{"compound": "sublimation 1/2 Ga2(C11H23NO3)2(Me)2(s) → GaC12H26NO3(g) (C11H23NO3 has SMILES COCCN(CC(C)(C)[O-])CC(C)(C)[O-])", "system": "hypothetical molecular solid isotypic with the aluminum analogue, P-1, Z(primitive) = 1", "method": "rev-vdW-DF2", "remark": "this method missed its lab check on differences between like compounds", "ZPE correction to the sublimation energy [kJ/mol]": -5.4}
{"compound": "solid Sr(C5Me5)2(thf)2", "system": "molecular crystal, space group C2/c, Z = 4 in the primitive cell", "method": "rev-vdW-DF2", "remark": "this method missed its lab check on differences between like compounds", "ZPE correction to the sublimation energy [kJ/mol]": -4.6}
{"compound": "sublimation Al2(C6H14NO)2(Me)4(s) → Al2(C6H14NO)2(Me)4(g) (C6H14NO has SMILES CC(C)N([O-])C(C)C)", "system": "molecular solid crystallizing in P-1, primitive cell containing 1 formula unit", "method": "rev-vdW-DF2", "remark": "this method missed its lab check on differences between like compounds", "ZPE correction to the sublimation energy [kJ/mol]": -1.1}
{"compound": "solid Os(C8H10O)(acac)2 (C8H10O has SMILES C1=CC2CC=CC(C1)O2)", "system": "molecular crystal, space group P-1, Z = 2 in the primitive cell, hypothetical structure based on the Ru analogue", "method": "rev-vdW-DF2", "remark": "this method missed its lab check on differences between like compounds", "ZPE correction to the sublimation energy [kJ/mol]": -5.6}